First-principles data

We ran r2SCAN+rVV10 on the (100) surface of Bi4Sb3Te (space group Pm) (ending in SbTe over Bi) and found that its work function is 4.56 eV.